Computed values

Ca$_{2}$AgAuTi$_{4}$O$_{12}$ (P4$_{2}$/nmc) / r²SCAN / shear elastic modulus 108 GPa / Young's modulus E 274 GPa
Ge2Nb2N5 (P63/mmc) / r²SCAN / shear elastic modulus 76 GPa / Young's modulus E 184 GPa
Rh$_{2}$WO$_{6}$ (P$\bar{3}$1m) / r²SCAN / shear elastic modulus 122 GPa / Young's modulus E 319 GPa
MgBe$_{2}$Ti$_{4}$N$_{6}$ (R3m) / r²SCAN / shear elastic modulus 187 GPa / Young's modulus E 449 GPa
Zn2CrSe3 (Imm2) / r²SCAN / shear elastic modulus 13 GPa / Young's modulus E 36 GPa
Zr$_{2}$MnCo$_{4}$SnSb$_{2}$ (P3m1) / r²SCAN / shear elastic modulus 79 GPa / Young's modulus E 200 GPa
RhIrS$_{3}$ (Pca2$_{1}$) / r2SCAN+rVV10 / shear elastic modulus 98 GPa / Young's modulus E 248 GPa
Cs$_{2}$SnTe$_{4}$ (Pnma) / r2SCAN+rVV10 / shear elastic modulus 10 GPa / Young's modulus E 25 GPa
CuZn$_{2}$Ga (Pmm2) / r2SCAN+rVV10 / shear elastic modulus 40 GPa / Young's modulus E 106 GPa
RbGe$_{3}$As$_{3}$ (Pnma) / r²SCAN / shear elastic modulus 15 GPa / Young's modulus E 36 GPa
Ca3N2 (C2/m) / r²SCAN / shear elastic modulus 35 GPa / Young's modulus E 91 GPa
V$_{2}$MoSi (P4$_{2}$/mmc) / r²SCAN / shear elastic modulus 129 GPa / Young's modulus E 326 GPa
MgZnBr$_{4}$ (I4$_{1}$cd) / r²SCAN / shear elastic modulus 4 GPa / Young's modulus E 10 GPa
scandium aluminate (ScAlO$_{3}$) (C2/m) / r²SCAN / shear elastic modulus 85 GPa / Young's modulus E 219 GPa [experiment: ScAlO3 (perovskite, Pnma): shear modulus = 140 GPa (isotropic aggregate value)]
Sr$_{4}$Sb$_{2}$Se (I$\bar{4}$2d) / r2SCAN+rVV10 / shear elastic modulus 22 GPa / Young's modulus E 54 GPa
Sc$_{3}$Mg$_{7}$N$_{2}$ (P$\bar{3}$m1) / r²SCAN / shear elastic modulus 36 GPa / Young's modulus E 91 GPa
NiRh2Be6 (P-3m1) / r²SCAN / shear elastic modulus 70 GPa / Young's modulus E 186 GPa
RbAuH$_{3}$ (I4/mmm) / r2SCAN+rVV10 / shear elastic modulus 12 GPa / Young's modulus E 31 GPa
Mg$_{4}$RhCu (P4/mcc) / r²SCAN / shear elastic modulus 29 GPa / Young's modulus E 75 GPa
NbReSi (P$\bar{6}$2m) / GGA-PBEsol / shear elastic modulus 126 GPa / Young's modulus E 326 GPa
TlLa2I2 (R-3m) / r²SCAN / shear elastic modulus 6 GPa / Young's modulus E 16 GPa
Y$_{2}$Cu$_{3}$Zn$_{8}$Ga$_{6}$ (R$\bar{3}$m) / GGA-PBEsol / shear elastic modulus 54 GPa / Young's modulus E 137 GPa
ZnGe$_{2}$F$_{6}$ (P$\bar{3}$) / r²SCAN / shear elastic modulus 8 GPa / Young's modulus E 18 GPa
lithium thioindate (LiInS$_{2}$) (R$\bar{3}$m) / r²SCAN / shear elastic modulus 36 GPa / Young's modulus E 88 GPa
Ca$_{2}$Al$_{3}$Si$_{5}$ (Pm) / r²SCAN / shear elastic modulus 37 GPa / Young's modulus E 94 GPa
ReBe$_{3}$ (Pm$\bar{3}$m) / GGA-PBEsol / shear elastic modulus 81 GPa / Young's modulus E 213 GPa
CoIr$_{4}$ (I4/m) / r²SCAN / shear elastic modulus 199 GPa / Young's modulus E 498 GPa
FeCo$_{3}$ (P4/mmm) / r²SCAN / shear elastic modulus 109 GPa / Young's modulus E 277 GPa
Li$_{2}$ScZrSb$_{8}$O$_{15}$N (C2) / r2SCAN+rVV10 / shear elastic modulus 19 GPa / Young's modulus E 51 GPa
As$_{2}$O$_{2}$S (P2$_{1}$/c) / r2SCAN+rVV10 / shear elastic modulus 16 GPa / Young's modulus E 39 GPa
In$_{3}$TeS$_{2}$Cl$_{3}$ (Cmc2$_{1}$) / r2SCAN+rVV10 / shear elastic modulus 12 GPa / Young's modulus E 31 GPa
K$_{4}$PtHf$_{4}$O$_{12}$ (P$\bar{3}$m1) / r²SCAN / shear elastic modulus 70 GPa / Young's modulus E 182 GPa